- YTiRuO6 (space group P312, no. 149): r2SCAN density 5.07 g/cm^3, formation energy with respect to competing phases 23 meV per atom, E_coh 6.22 eV per atom
- KPt2S3 (space group R-3m): optB86b-vdW density 6.39 g/cm^3, formation energy with respect to competing phases -33 meV per atom; vs measured: KPt2S3 (phase not stated): density 6.44 g/cm³ (288 K)
- Rb2GdYS4 (space group R-3m, no. 166): r2SCAN density 4.08 g/cm^3, formation energy with respect to competing phases 0 meV per atom, E_coh 4.82 eV per atom
- CdO2 (space group Pnnm, no. 58): LDA density 6.61 g/cm^3, formation energy with respect to competing phases 166 meV per atom
- Ba2CaAgHf3TaO12 (space group P1, no. 1): r2SCAN density 8.12 g/cm^3, E_coh 6.79 eV per atom
- LiCa3La3Mg6Au8Te6 (space group P4/nmm, no. 129): r2SCAN density 7.58 g/cm^3, formation energy with respect to competing phases 35 meV per atom, E_coh 3.77 eV per atom, N(EF) 0.28 per eV per atom
- Ta3Co20B6 (space group Fm-3m, no. 225): r2SCAN density 10.21 g/cm^3, formation energy with respect to competing phases 33 meV per atom, E_coh 5.59 eV per atom, N(EF) 0.65 per eV per atom
- MgGaB6 (space group Cmce, no. 64): r2SCAN+rVV10 density 3.48 g/cm^3, formation energy with respect to competing phases 131 meV per atom, E_coh 5.35 eV per atom
- MgIn2SiP4 (space group I-42m): r2SCAN density 3.63 g/cm^3, formation energy with respect to competing phases 7 meV per atom, E_coh 3.54 eV per atom
- LiMnF3 (space group Pc, no. 7): r2SCAN+U density 3.51 g/cm^3, formation energy with respect to competing phases 34 meV per atom
- Zr3Se4 (space group Cmmm, no. 65): r2SCAN density 6.24 g/cm^3, formation energy with respect to competing phases 89 meV per atom, E_coh 5.37 eV per atom, N(EF) 0.56 per eV per atom
- Mg(VO)2(PO4)2 (space group P21/c): r2SCAN+U density 3.40 g/cm^3, formation energy with respect to competing phases 5 meV per atom
- Cu3CdSi4O12 (space group Im-3, no. 204): r2SCAN+U density 6.02 g/cm^3, formation energy with respect to competing phases 188 meV per atom
- KNaNbOF5 (space group Pna21): r2SCAN density 3.11 g/cm^3, formation energy with respect to competing phases 4 meV per atom, E_coh 4.97 eV per atom
- ScW2N4 (space group P-3m1, no. 164), no spin: r2SCAN density 9.83 g/cm^3, E_coh 6.34 eV per atom, N(EF) 0.212 per eV per atom
- Na2Ni2Co3AlO12 (space group P31m, no. 157): r2SCAN density 4.58 g/cm^3, formation energy with respect to competing phases 96 meV per atom, E_coh 4.63 eV per atom
- Ti8N7 (space group P4_332, no. 212): r2SCAN density 5.27 g/cm^3, formation energy with respect to competing phases 4 meV per atom, E_coh 6.60 eV per atom, N(EF) 0.44 per eV per atom
- Zr5Ge3 (space group P6_3/mcm, no. 193): r2SCAN density 7.05 g/cm^3, formation energy with respect to competing phases -13 meV per atom, E_coh 5.88 eV per atom, N(EF) 0.42 per eV per atom; vs measured: density 7.29 g/cm³ (Mn5Si3 type, x-ray density)
- Cu3In2CmO6 (space group C2/m, no. 12): r2SCAN+U density 7.17 g/cm^3, formation energy with respect to competing phases 51 meV per atom
- NdBiOS2 (space group P4/nmm, no. 129): HSE06+D3 density 6.73 g/cm^3, formation energy with respect to competing phases 30 meV per atom
- Zr6ReOs2 (space group I4/mmm, no. 139): revTPSS density 10.88 g/cm^3, N(EF) 0.98 per eV per atom
- ZnIn2SnN4 (space group Pmn21): r2SCAN+rVV10 density 6.78 g/cm^3, formation energy with respect to competing phases 6 meV per atom, E_coh 3.85 eV per atom
- VReOs6 (space group P-6m2): PBEsol density 20.66 g/cm^3, formation energy with respect to competing phases 17 meV per atom, N(EF) 0.85 per eV per atom
- CaAu2O4 (space group I4_1/a, no. 88): r2SCAN density 9.09 g/cm^3, E_coh 4.14 eV per atom
- PdO2 (space group Pnma, no. 62): r2SCAN+rVV10 density 7.11 g/cm^3, formation energy with respect to competing phases 18 meV per atom, E_coh 3.87 eV per atom; vs measured: PdO2 (rutile, P42/mnm): density 7.44 g/cm³ (powder, pycnometric)
- Si13As9 (space group P2/m, no. 10): r2SCAN density 3.01 g/cm^3, formation energy with respect to competing phases 30 meV per atom, E_coh 4.00 eV per atom
- Sr4BeSi3B2O14 (space group P1, no. 1): r2SCAN density 4.03 g/cm^3, formation energy with respect to competing phases 68 meV per atom, E_coh 6.30 eV per atom
- Cs2MgGeTe4 (space group I-42m): r2SCAN+rVV10 density 4.82 g/cm^3, formation energy with respect to competing phases 4 meV per atom, E_coh 3.06 eV per atom
- Fe3Co9Si3B (space group I4mm, no. 107): r2SCAN density 7.89 g/cm^3, formation energy with respect to competing phases 90 meV per atom, E_coh 5.05 eV per atom, N(EF) 0.26 per eV per atom
- Li5Ti4TaNb4SiO25 (space group P1, no. 1), no spin: r2SCAN density 4.25 g/cm^3, E_coh 6.32 eV per atom
- YMoO3 (space group Pnma, no. 62): r2SCAN+U density 6.25 g/cm^3, formation energy with respect to competing phases -22 meV per atom
- TiC8 (space group P6/mmm, no. 191): r2SCAN density 2.97 g/cm^3, formation energy with respect to competing phases 343 meV per atom, E_coh 7.16 eV per atom, N(EF) 0.18 per eV per atom